Within DFT (PBEsol), orthorhombic La2OSe2(100) (Cmc21) (8.3 Å thick) is found to have a surface energy σ of 0.9 J/m².

orthorhombic Rh2B(010) (Pnma) (7.5 Å thick) was studied in DFT (PBEsol), where its surface energy σ equals 2.3 J/m².